Q: What does Boltzmann transport at a constant relaxation time (r2SCAN's bands fitted to HSE06's, with spin-orbit coupling) give for Li3Sr2NbP4 in No. 164 (temperature: 900, bands: hse06, doping: 19)?
A: The Seebeck coefficient at 900 K and a hole concentration of 10¹⁹ cm⁻³ in the constant relaxation time approximation is 451 uV/K, the m*_cond (10¹⁹ holes/cm³, 900 K) is 0.73 m_e, the p-type complexity factor Nv*K* at 900 K and p = 10¹⁹ cm⁻³ is 1.9, the power factor S²σ at optimal hole doping at 900 K for a relaxation time of 10 fs is 32.2 μW/(cm K²), the p-type PF_max (best axis, 900 K, τ = 10 fs) is 35.5 μW/(cm K²) and the p-type PF_best/PF_worst at 900 K and the optimal doping for the best axis is 1.2.